Task: estimate the r²SCAN result for a Ga atom (bonded to 4 O; 3.03 Å from the defect) at an O vacancy (charge +2; the missing O was bonded to 2 In and 1 Ga; nearest metals Ga at 2.0 Å, Ga at 2.4 Å, In at 2.4 Å, In at 3.0 Å and Ga at 3.0 Å) in amorphous In-Ga-Zn-O (In:Ga:Zn = 1:3:2) (remark: such values missed their lab check; a learned potential made the glass; includes a lasting rearrangement of the glass).
Answer: C_Q (e²qQ/h) of ⁷¹Ga 15.0 MHz and electric field gradient asymmetry parameter 0.57

Task: estimate the LDA result for cubic zinc-blende GaN with 12.5% of the cations substituted by Mg and 12.5% by Zr (relaxed lattice parameters and positions (zero stress), one Ga36Mg6Zr6N48 SQS, no configurational averaging) (remark: not checked against measurements).
Answer: lattice constant a 4.541 angstrom

Task: estimate the a collision-limit estimate on ωB97M-V//PBE0-D3(BJ) result for the gas-phase reaction [Hf(SH)4]2 → 2 Hf(SH)4 (remark: not checked against measurements).
Answer: upper-bound log10 k(p→∞) at 200 °C, with k in s⁻¹ 5.2, upper-bound log10 k(p→∞) at 300 °C, with k in s⁻¹ 7.9 and upper-bound log10 k(p→∞) at 400 °C, with k in s⁻¹ 9.8

Task: estimate the RPBE//rev-vdW-DF2 result for Ta((CH3)3CN)(NH3) adsorbed on N-terminated ε-TaN(10-11) (remark: the same calculation in rev-vdW-DF2 missed its lab check).
Answer: formation energy (reference phases: Ta(s), CH4(g), NH3(g), H2(g)) 2.83 eV

Q: What does LDA give for anatase TiO2 with 7 Ti replaced by Sn in a supercell of 8 formula units (single SQS, zero stress, space group P-42m, ideal anatase axes with a ≤ b) (remark: the same calculation in PBEsol on the r2SCAN+rVV10 structure missed its lab check)?
A: The optical dielectric constant ε_opt (E ∥ a) is 4.29, the ε_∞ along b is 4.29 and the optical-frequency dielectric constant for E ∥ c is 4.37.

Task: estimate the HSE06 ΔSCF on r²SCAN geometries result for an O atom (neighbours Zn at 1.96 Å (which has 4 O), Zn at 2.04 Å (5 O), Zn at 2.06 Å (4 O), Zn at 2.09 Å (4 O), In at 2.63 Å (5 O); 3.93 Å from the defect) at an O vacancy holding one H (charge -1; as H on metal; the missing O was bonded to 4 In; nearest metals In at 1.9 Å, In at 2.2 Å, In at 2.3 Å, In at 2.7 Å and Zn at 2.9 Å) in amorphous InZnO_x (In/Zn = 1/2) (remark: not checked against measurements; a learned potential made the glass; it may ionize in a larger cell; metals trap two of the electrons, and in HSE06 such forms are almost never as stable as charge +1; without the cell's charged background, about 0.2 eV higher per unit of positive charge).
Answer: O 1s core-level binding energy shift relative to the O average in the defect-free film 0.03 eV

Q: What does PBEsol give for the band of the Si-H stretch of SiH bonded to two Si (one mode per cell) at the reacting site after the step Cl* + H* → HCl(g) (with both atoms from the first of two neighbouring top atoms that aren't dimerised (SiH-Cl and SiH-H); each site atom also has an outer H) on (2×1) Si(001) with H termination everywhere else (2.4 nm² per periodic cell) (remark: not checked against measurements; the product may have lower forms)?
A: The infrared band strength per cell for out-of-plane polarisation is 11 km/mol.

Q: What does scalar-relativistic LDA give for the silicon–zirconium neutral-atom pair in isolation (lowest state found, E(AB) − E(A) − E(B)) (remark: not checked against measurements)?
A: The interaction potential at an internuclear distance of 1.1 Å is 68.45 eV, the interaction potential at an internuclear distance of 1.2 Å is 43.51 eV, the interaction potential at an internuclear distance of 1.3 Å is 27.04 eV, the interaction potential at an internuclear distance of 1.4 Å is 16.35 eV, the interaction potential at an internuclear distance of 1.5 Å is 9.305 eV and the interaction potential at an internuclear distance of 1.6 Å is 4.734 eV.

Q: What does scalar-relativistic r²SCAN give for the hydrogen–selenium neutral-atom pair in isolation (lowest state found, E(AB) − E(A) − E(B)) (remark: not checked against measurements)?
A: The interaction potential at an internuclear distance of 0.05 Å is 6614.8 eV, the interaction potential at an internuclear distance of 0.07 Å is 4147.8 eV, the interaction potential at an internuclear distance of 0.1 Å is 2435.9 eV, the interaction potential at an internuclear distance of 0.125 Å is 1702.1 eV, the interaction potential at an internuclear distance of 0.15 Å is 1241.7 eV and the interaction potential at an internuclear distance of 0.2 Å is 712.4 eV.

Q: What does PBE0-D3(BJ)//ωB97X-D3(BJ) give for the gas-phase dissociative electron attachment e⁻ + ZnCl(dmp) → Zn(dmp) + Cl⁻ (dmp: 3-dimethylaminopropyl) (remark: not checked against measurements)?
A: The 0 K thermochemical threshold energy is 1.33 eV.

Q: What does PBE0-D3(BJ) give for the gas-phase reaction Ti(CH3CH(CH3)O)4 → Ti(CH3CH(CH3)O)3 + CH3CH(CH3)O (remark: not checked against measurements)?
A: The molar enthalpy of reaction at 298 K is 388.2 kJ mol⁻¹ and the ΔS_rxn (298 K, 1 bar) is 233 J/(mol K).

Q: What does ωB97M-V//PBE0-D3(BJ) give for the gas-phase reaction Si(NEt2)4 → Si(NEt2)3 + NEt2 (remark: not checked against measurements)?
A: The ΔH_diss(298 K) of the bond is 423.4 kJ mol⁻¹, the Gibbs free energy change of the reaction at 298 K and 1 bar is 348 kJ mol⁻¹, the Gibbs free energy change of the reaction at 500 K and 1 bar is 299 kJ mol⁻¹ and the Gibbs free energy change of the reaction at 700 K and 1 bar is 253 kJ mol⁻¹.